First-principles data

| Formula | Case | Theory | Remark | Result |
|---|---|---|---|---|
| indium gallium oxide (amorphous, 2 In per 1 Ga) | In atom (with a share of the trapped electrons; neighbours O at 2.17, 2.20, 2.23 and 2.44 Å; nearest metal In at 2.83 Å; 1.68 Å from the defect) at an O vacancy (charge 0; the missing O was bonded to 2 In and 1 Ga; nearest metals In at 1.7 Å, In at 1.9 Å, Ga at 2.0 Å, In at 3.6 Å and In at 3.8 Å) | r2SCAN | such values missed their lab check, which had only other elements; a learned potential made the glass | quadrupole coupling constant C_Q of ¹¹⁵In -187 MHz; η (EFG) 0.66 |
| SiCl4* dissociating to SiCl3* + Cl* on Co/Si-terminated CoSi(100) at 0.6 iPr-dad/nm² | 1.56 nm² cell, iPr-dad: 1,4-diisopropyl-1,4-diazabutadiene | harmonic transition-state theory on optB88-vdW//rev-vdW-DF2 | the same calculation in rev-vdW-DF2 missed its lab check on clean surfaces' barriers; DFT didn't follow the whole path; may be too fast, as any rise to the separated fragments isn't counted | lg(k_fwd/s⁻¹) at 200 °C 9.2; lg(k_fwd/s⁻¹) at 300 °C 9.8; lg(k_fwd/s⁻¹) at 400 °C 10.2 |